{"compound": "thallium barium tantalum oxide TlBa₂TaO₆", "space_group": "I4/m", "method": "r2SCAN+SOC", "valence-band spin-splitting energy [meV]": 0.00, "valence-band spin-splitting coefficient α [eV Å]": 0.00, "conduction-band spin splitting [meV]": 0.00, "spin-splitting parameter α of the conduction band [eV Å]": 0.00}
{"compound": "La₂Cu₂In intermetallic", "space_group": "Cmmm", "method": "DFT (r2SCAN)", "optical reflectivity R at 450 nm [%]": 50, "optical reflectivity R at 550 nm [%]": 54, "optical reflectivity R at 633 nm [%]": 53, "optical reflectivity R at 650 nm [%]": 54}
{"compound": "Mg₆Ga₅Bi intermetallic", "space_group": "Cmmm", "method": "DFT (r2SCAN)", "nearest-neighbour Ga–Ga distance [angstrom]": 2.81, "shortest Mg–Ga bond length [angstrom]": 2.90, "shortest Mg–Bi bond length [angstrom]": 3.12}
{"compound": "SrYAu₂Ga₄ intermetallic", "space_group": "Amm2", "method": "DFT (r2SCAN)", "optical reflectivity R at 450 nm [%]": 57, "optical reflectivity R at 550 nm [%]": 55, "optical reflectivity R at 633 nm [%]": 57, "optical reflectivity R at 650 nm [%]": 58}
{"compound": "cesium gold selenide CsAuSe", "space_group": "Cmcm", "method": "r2SCAN+rVV10", "electric field gradient V_zz at Cs [×10²¹ V/m²]": -10.2, "quadrupole asymmetry parameter for cesium": 0.68, "Cs NQCC (absolute value) [MHz]": 0.844, "position of the highest-frequency peak in the cesium NQR spectrum [MHz]": 0.172, "electric field gradient V_zz at Se [×10²¹ V/m²]": -26.9, "quadrupole asymmetry parameter for selenium": 0.12}
{"compound": "Y₄CoPd₃ intermetallic", "space_group": "P4/mmm", "method": "r2SCAN+SOC", "cobalt orbital moment m_orb for S ∥ c [Bohr magnetons]": 0.055, "μ_orb of Co (spins ∥ a) [Bohr magnetons]": 0.059}
{"compound": "Sc3GaO", "space_group": "C2/m", "method": "DFT (r2SCAN)", "Bader partial charge averaged over Sc sites [e]": 1.30, "Bader partial charge averaged over Ga sites [e]": -2.16, "Bader partial charge averaged over O sites [e]": -1.52}
{"compound": "lithium thallium bismuth oxide LiTlBi₂O₆", "space_group": "R3", "method": "r2SCAN+SOC", "valence-band spin-splitting energy [meV]": 10, "conduction-band spin splitting [meV]": 0.00, "spin-splitting parameter α of the conduction band [eV Å]": 0.06}
{"compound": "Zr2Ag3In3", "space_group": "Pmmm", "method": "DFT (r2SCAN)", "ε_2 at 3 eV excluding the intraband (Drude) term": 15, "ε_2 at 5 eV excluding the intraband (Drude) term": 11}
{"compound": "Nd₂Rh₂In intermetallic", "space_group": "P4/mbm", "method": "DFT (r2SCAN)", "electric field gradient V_zz at Rh [×10²¹ V/m²]": 8.14, "quadrupole asymmetry parameter for rhodium": 0.09, "electric field gradient V_zz at In [×10²¹ V/m²]": 6.80, "quadrupole asymmetry parameter for indium": 0.00, "In NQCC (absolute value) [MHz]": 127, "position of the highest-frequency peak in the indium NQR spectrum [MHz]": 21.2}
{"compound": "lithium tantalum niobium sulfide Li₂TaNbS₄", "space_group": "P-6m2", "method": "DFT (r2SCAN)", "mean Bader atomic volume of lithium [Å^3]": 3.4, "mean Bader atomic volume of tantalum [Å^3]": 13.6, "mean Bader atomic volume of niobium [Å^3]": 13.5, "mean Bader atomic volume of sulfur [Å^3]": 23.1}
{"compound": "Sr2LaGe6", "space_group": "P6/mmm", "method": "DFT (r2SCAN)", "E_f [eV atom⁻¹]": -0.56}
{"compound": "lanthanum cobalt rhenium oxide La₅CoRe₃O₁₆", "space_group": "P-1", "method": "r2SCAN+U", "conduction-band effective mass at 23° from [1−10] [mₑ]": 6.1, "conduction-band effective mass at 12° from [11−1] [mₑ]": 14, "effective mass of conduction electrons along a direction inclined 29° to the reciprocal lattice vector a* [mₑ]": 20}
{"compound": "strontium manganese molybdenum oxide Sr₂MnMoO₆", "space_group": "I4/m", "method": "r2SCAN+U", "ratio of bulk modulus to shear modulus": 2.22, "longitudinal sound velocity [km/s]": 6.62, "transverse wave speed c_T [km/s]": 3.51, "average speed of sound [km/s]": 3.92, "Debye temperature T_D [K]": 505, "κ_L,min [W m-1 K-1]": 1.4}
{"compound": "Sr2P2S6·10H2O", "space_group": "P-1", "method": "r2SCAN+rVV10 shifted to the HSE06 gap", "direct optical absorption onset E_onset at 1 μm⁻¹ [eV]": 4.71, "theoretical offset of the absorption onset above the band gap [eV]": 0.15, "direct optical absorption onset E_onset at 10 μm⁻¹ [eV]": 5.04, "α_dir(589 nm) [per μm]": 0.00, "ideal solar cell efficiency for a 0.5 μm thick absorber with direct absorption only [%]": 0.0}
{"compound": "yttrium cobalt germanide Y₄CoGe₈", "space_group": "Pmm2", "method": "DFT (r2SCAN)", "theoretical energy gap [eV]": 0.00}